Computed values

With PBEsol+U, we obtain for Mo$_{2}$O$_{7}$Y$_{2}$ (I4$_{1}$/a) a highest polar longitudinal optical phonon frequency of 687 cm^-1.
Calculations on BaAl2Si2O8 (P21/c) with r²SCAN yield a highest polar longitudinal optical phonon frequency of 1129 cm^-1.
Calculations on RhSi2O(PO4)3 (P321) with r²SCAN yield a highest polar longitudinal optical phonon frequency of 1289 cm^-1.
With r2SCAN and PBEsol+U, we obtain for GaO$_{4}$Ru (P2$_{1}$/c) a highest polar longitudinal optical phonon frequency of 729 cm^-1.